Computed values

crystal  symmetry  theory  λ at the reflectance dip [nm]  R at the reflectance dip [%]
La2Pd4Ge3Si  P-4m2  DFT (r2SCAN)  400  33
AlHf2Zn3  Fmmm  DFT (r2SCAN)  400  42
Ag3Ba2LiSb4  P-4m2  r²SCAN+rVV10  670  28
Ge2PdTe4  R-3m  r²SCAN+rVV10  520  50